First-principles data

Compound  Symmetry  Case  Method  Remark  Result
vanadium monoselenide  Cmcm, #63  tungsten-for-vanadium substitution, 1 in every 16 substituted  PBEsol  -  net spin magnetic moment per cell 1.001 Bohr magnetons; maximum atom-resolved spin moment 2.077 Bohr magnetons
Fr₂MgH₄  I4/mmm, #139  neutral native hydrogen interstitial, simulation box of 35 atoms  r2SCAN  -  net spin magnetic moment per cell 1 Bohr magnetons
CsIrS₂  P6₃/mmc, #194  antimony-for-sulfur substitution, 1 in every 16 substituted  r2SCAN  doubtful: the moment doesn't fit the electron count, so bands are partly filled on this k-mesh  net spin magnetic moment per cell 0.778 Bohr magnetons; maximum atom-resolved spin moment 0.109 Bohr magnetons
Mo2VSnS8  P3m1  Bi substituting for Mo (site 1 of 2), 1 in 6  vdW-DF-cx  doubtful  net spin magnetic moment per cell 2.329 Bohr magnetons
AgSe₂O₅  P1̄, #2  cadmium-for-silver substitution, 1 in every 4 substituted  r2SCAN+D3(BJ)  -  net spin magnetic moment per cell 1 Bohr magnetons; maximum atom-resolved spin moment 0.383 Bohr magnetons
NaCaLuH₆  P6̄, #174  neutral hydrogen monovacancy (10-fold site), simulation box of 27 atoms  TASK  -  net spin magnetic moment per cell 1 Bohr magnetons; maximum atom-resolved spin moment 0.145 Bohr magnetons
Mg2ZrSnO6  R3  neutral Mg vacancy (site 2 of 2), 40-atom cell  EV93  -  net spin magnetic moment per cell 2 Bohr magnetons; maximum atom-resolved spin moment 0.260 Bohr magnetons
CuRhF₆  R3̄, #148  neutral hydrogen interstitial, simulation box of 32 atoms  r2SCAN-L  -  net spin magnetic moment per cell 7 Bohr magnetons; maximum atom-resolved spin moment 0.878 Bohr magnetons
MgCu2SiS4  Pmn21  Mn substituting for Cu, 1 in 8  LDA  -  net spin magnetic moment per cell 4.071 Bohr magnetons; maximum atom-resolved spin moment 3.457 Bohr magnetons
cobaltite (cobalt sulfarsenide)  -  tellurium-for-arsenic substitution, 1 in every 8 substituted  mBEEF  -  net spin magnetic moment per cell 1 Bohr magnetons; maximum atom-resolved spin moment 0.278 Bohr magnetons
Rb₄K₂Fe₂O₅  Cm, #8  neutral oxygen monovacancy (site 2 of 3), simulation box of 26 atoms  SOGGA  -  net spin magnetic moment per cell 1.999 Bohr magnetons; maximum atom-resolved spin moment 3.244 Bohr magnetons
epsilon-gallium selenide  -  hafnium-for-gallium substitution (site 1 of 2), 1 in every 16 substituted  r2SCAN+D3(BJ)-ATM  -  net spin magnetic moment per cell 1 Bohr magnetons; maximum atom-resolved spin moment 0.335 Bohr magnetons
L12 MnNi₃  -  gallium-for-nickel substitution, 1 in every 24 substituted  TM  doubtful  net spin magnetic moment per cell 39.61 Bohr magnetons
Ca₅MnP₄  Cm, #8  neutral manganese-on-calcium antisite (site 3 of 5), simulation box of 30 atoms  LDA  not the ground state; doubtful: the moment doesn't fit the electron count, so bands are partly filled on this k-mesh  net spin magnetic moment per cell 19.01 Bohr magnetons; maximum atom-resolved spin moment 4.310 Bohr magnetons
cubic gallium nitride  -  chromium-for-gallium substitution, 12.5% Cr-doped  r2SCAN+rVV10  -  net spin magnetic moment per cell 3 Bohr magnetons; maximum atom-resolved spin moment 2.491 Bohr magnetons
rock-salt magnesium oxide  -  gallium-for-magnesium substitution, 6.25% Ga-doped  PBEsol  doubtful: the moment doesn't fit the electron count, so bands are partly filled on this k-mesh  net spin magnetic moment per cell 0.594 Bohr magnetons; maximum atom-resolved spin moment 0.133 Bohr magnetons
AuCoS₂  R3̄m, #166  nickel-for-cobalt substitution, 1 in every 7 substituted  r2SCAN  -  net spin magnetic moment per cell 1 Bohr magnetons; maximum atom-resolved spin moment 0.710 Bohr magnetons
ordered Cd₀.₅Hg₀.₅Te  P3m1, #156  gold-for-mercury substitution (site 2 of 2), 1 in every 8 substituted  B1WC  doubtful  net spin magnetic moment per cell 0.000 Bohr magnetons; maximum atom-resolved spin moment 0.000 Bohr magnetons
MgZn₂Se₃  I4̄m2, #119  neutral magnesium monovacancy, simulation box of 30 atoms  r2SCAN  -  net spin magnetic moment per cell 1.996 Bohr magnetons; maximum atom-resolved spin moment 0.236 Bohr magnetons
copper metasilicate  Pmma, #51  niobium-for-silicon substitution, 12.5% Nb-doped  rVV10  not the ground state  net spin magnetic moment per cell 7 Bohr magnetons; maximum atom-resolved spin moment 0.623 Bohr magnetons
Rb₂NaInI₄  P2/m, #10  tellurium-for-iodine substitution (next to 2 In, 1 Na and 3 Rb), 1 in every 16 substituted  N12  -  net spin magnetic moment per cell 1.002 Bohr magnetons; maximum atom-resolved spin moment 0.180 Bohr magnetons
Ba₃NiO₄  R3̄c, #167  gallium-for-nickel substitution, 1 in every 4 substituted  r2SCAN+rVV10  -  net spin magnetic moment per cell 5 Bohr magnetons; maximum atom-resolved spin moment 1.307 Bohr magnetons
Al₅P₃AsSb  R3m, #160  tellurium-for-phosphorus substitution (site 2 of 3), 1 in every 12 substituted  SOGGA  doubtful  net spin magnetic moment per cell 0.334 Bohr magnetons; maximum atom-resolved spin moment 0.005 Bohr magnetons
Na₂TlInS₄  P2/m, #10  neutral sodium monovacancy (site 2 of 2), simulation box of 32 atoms  LDA  doubtful: the moment doesn't fit the electron count, so bands are partly filled on this k-mesh  net spin magnetic moment per cell 0.785 Bohr magnetons; maximum atom-resolved spin moment 0.081 Bohr magnetons
barium orthovanadate  R3̄m, #166  tellurium-for-vanadium substitution, 12.5% Te-doped  PBEsol  -  net spin magnetic moment per cell 1 Bohr magnetons; maximum atom-resolved spin moment 0.199 Bohr magnetons
magnesium orthosilicate  P3̄m1, #164  boron-for-silicon substitution, 1 in every 6 substituted  r2SCAN  -  net spin magnetic moment per cell 1 Bohr magnetons; maximum atom-resolved spin moment 0.252 Bohr magnetons
MgZnCo₄S₈  F4̄3m, #216  neutral copper interstitial, simulation box of 28 atoms  HSE06  doubtful  net spin magnetic moment per cell 0.250 Bohr magnetons; maximum atom-resolved spin moment 0.433 Bohr magnetons
Ga2BP3  P3m1  neutral B vacancy (site 1 of 2), 48-atom cell  MS1  doubtful: the moment doesn't fit the electron count, so bands are partly filled on this k-mesh  net spin magnetic moment per cell 0.556 Bohr magnetons; maximum atom-resolved spin moment 0.066 Bohr magnetons
Na₂LaSbTe₄  P2/m, #10  bismuth-for-tellurium substitution (next to 1 La, 3 Na and 2 Sb), 1 in every 16 substituted  r2SCAN  -  net spin magnetic moment per cell 0.999 Bohr magnetons; maximum atom-resolved spin moment 0.338 Bohr magnetons
Fr3TeSe  P3  neutral Te vacancy (site 2 of 2), 30-atom cell  r2SCAN  doubtful: the moment doesn't fit the electron count, so bands are partly filled on this k-mesh  net spin magnetic moment per cell 1 Bohr magnetons; maximum atom-resolved spin moment 0.018 Bohr magnetons
Rb₂PbTe₂  Ibam, #72  indium-for-lead substitution, 1 in every 6 substituted  PBEsol  -  net spin magnetic moment per cell 0.998 Bohr magnetons; maximum atom-resolved spin moment 0.199 Bohr magnetons
Pb₃TiO₅  P2₁, #4  silver-for-lead substitution (site 2 of 3), 8.33% Ag-doped  PBEsol  -  net spin magnetic moment per cell 1 Bohr magnetons; maximum atom-resolved spin moment 0.386 Bohr magnetons